Calculated properties

YNiP2 (I-4m2), (100) surface, 5.7 Å film
functional: DFT (PBEsol)
density of states within about 0.2 eV of the Fermi level: 0.547 states/eV per atom

YRu2CP (Cmcm), (100) surface, 3.7 Å film
functional: DFT (r2SCAN)
density of states within about 0.2 eV of the Fermi level: 0.439 states/eV per atom

barium cobaltite (Cmcm, orthorhombic), (100) surface, 11.4 Å film
functional: vdW-DF-C09
density of states within about 0.2 eV of the Fermi level: 0.843 states/eV per atom
spin polarisation near the Fermi level: -47.65 %
largest spin moment on one atom: 1.393 μB

VW2GeSi5 (Fmm2)
functional: vdW-DF-C09
density of states within about 0.2 eV of the Fermi level: 0.321 states/eV per atom